Simulation summary

* dissociation of adsorbed C₂H₆ into adsorbed C₂H₅ and H on the Al/Co-terminated CoAl(110) surface: rev-vdW-DF2 C-H distance in the transition state (breaking bond) 1.55 Å, magnitude of the transition state's imaginary frequency (rigid slab) 970 cm-1, net Bader charge on the adsorbate in the transition state -0.24 e, zero-point correction to the forward barrier -0.14 eV
* the gas-phase dissociative ionization e⁻ + GaF2Cl → GaFCl + F⁺ + 2 e⁻: CCSD(T)//ωB97X-D3(BJ) (remark: not checked against measurements) thermochemical threshold energy at 0 K 22.60 eV
* monoclinic HfO₂(1̄11) with hydroxyl coverages of 2.3 OH/nm² (terminal) and 2.3 OH/nm² (bridging), reaction O-HfI3* + H2O → O-HfI2(OH)* + HI (co-reactant's ligand exchange; following O-H* + HfI4 → O-HfI3* + HI; the grafted Hf is bonded to two O and one OH of the surface), surface cell area 1.31 nm²: r2SCAN+rVV10 (remark: this method missed its lab check on barriers; the barrier may be largely the molecule's release from another site) activation barrier (from the adsorbed state) 1.43 eV, transition-state energy (relative to the separated reactants) -0.32 eV, reverse barrier (from an intermediate) 0.34 eV, overall barrier (largest rise from any state to a later one, desorption included) 1.94 eV
* wurtzite GaN (space group P63mc), interstitial N next to interstitial N, charge +1, spin 1/2, about C1 symmetry, nucleus: N with 2 N at 1.34 to 1.40 Å and 1 Ga at 1.87 Å, part of the defect and with the most spin, mean of 2 alike: HSE06 hybrid DFT net p spin on the atom (in its PAW sphere) 0.268 electrons
* SiOCH model surface of methylated a-SiO₂ (2.8 Si-CH₃/nm², 1.4 OH/nm²), reaction O-H* + BuCCH → O-(BuCCH·H)* (BuCCH = 1-hexyne), 1.45 nm² surface unit cell: optB88-vdW//r2SCAN+rVV10 (remark: not checked against measurements; one patch of a glass that a learned potential made; the slab may have a lower form) reaction energy (from the separated reactants to the adsorbed products) -1.94 eV
* gaseous HfCp(OMe)⁻, doublet, anion of: (cyclopentadienyl)(methoxo)hafnium: ωB97X-D3(BJ) Hirshfeld charge on the Hf atom -0.05 e, Hirshfeld charge on the cyclopentadienyl ligand -0.56 e, Hirshfeld charge on the methoxo ligand -0.39 e, Hirshfeld spin population on the Hf atom 0.79, Hirshfeld spin population on the cyclopentadienyl ligand 0.22, Hirshfeld spin population on the methoxo ligand -0.01
* gas-phase dissociative electron attachment e⁻ + Hnacnac → CH3NHCCHC(CH3)NCH3 + CH3⁻, parent molecule: N,N'-dimethyl-2,4-pentanediimine (enamine): ωB97M-V//ωB97X-D3(BJ) (remark: not checked against measurements) thermochemical threshold energy at 0 K 4.25 eV
* gaseous Sn(nBu)Cl3, name: butyltrichlorotin: B2GP-PLYP-D3(BJ)//ωB97X-D3(BJ) (remark: not checked against measurements) vertical ionization energy 10.55 eV, adiabatic ionization energy 9.77 eV, vertical electron affinity 0.29 eV, adiabatic electron affinity 1.71 eV, anion vertical detachment energy 3.17 eV